First-principles data

| Formula | Space group | Functional | Result |
|---|---|---|---|
| wolframite-type magnesium molybdate | - | r²SCAN | magnetic moment 0.00 μB/atom |
| AlNb₃O₆ | R-3, no. 148 | r²SCAN | volume 12.6 Å³/atom |